adsorbate-free Co(0001), surface Co atom (bonded to 9 Co, and to Cl of the adsorbate; level with the adsorbate-free surface's top heavy atom; one of 9 alike) beside the adsorbed product of the step MoCl3* → MoCl2* + Cl* (earlier: MoCl5 dissociates at its bond to Cl, then the fragment gives Cl to the face), surface concentration Γ = 1.19 nm⁻² by RPBE ΔSCF on r2SCAN+rVV10 geometries (remark: its lab check passed, but had no case like this; the product may have lower forms; about the mean of a spin-split line) → core-level Co 2p3/2 binding-energy shift (relative to the substrate's own line) -0.24 eV
Si-terminated bare CoSi2(111) surface (outermost trilayer Si-Co-Si), surface Co atom (bonded to 7 Si, and to P of the adsorbate; 2.0 Å below the adsorbate-free surface's top heavy atom) beside reacted PCl3 (split into P (on Co and Si), 2 × Cl (on Si) and Cl (on Co and Si)), surface concentration Γ = 0.91 nm⁻² by PBEsol ΔSCF on r2SCAN+rVV10 geometries (remark: its lab check passed, but had no case like this; other products may be lower) → core-level Co 2p3/2 binding-energy shift (relative to the substrate's own line) -0.04 eV